Compound	Case	Functional	Remark	Initial-state Zn 1s binding-energy shift (relative to its element's mean in the defect-free film) [eV]	Initial-state Zn 1s binding-energy shift (relative to the same atom without the defect) [eV]
am-InGaZnO$_4$	Zn atom (bonded to 4 O; to 5 O without the defect; 3.93 Å from the defect) at an O vacancy (charge +2; the missing O was bonded to 2 In and 1 Zn; nearest metals In at 2.0 Å, In at 2.1 Å, Zn at 2.8 Å, Zn at 3.5 Å and Ga at 3.6 Å)	r²SCAN	not checked against measurements; a learned potential made the glass; includes a lasting rearrangement of the glass; without the cell's charged background, about 0.2 eV higher per unit of positive charge; with the core hole its sign may differ	0.19	0.48